Formula  System  Functional  Average Mg-B bond distance [angstrom]  Average Mg-C bond distance [angstrom]  Shortest intermolecular carbon–hydrogen contact distance [angstrom]  Closest intermolecular H···H contact [angstrom]  Closest intermolecular C···C contact [angstrom]
solid Mg(C6H8B)2 (C6H8B has SMILES CB1C=C[CH-]C=C1)  molecular crystal, space group P21/c, 2 formula units per primitive cell  rev-vdW-DF2  2.427  2.409  2.59  2.37  3.60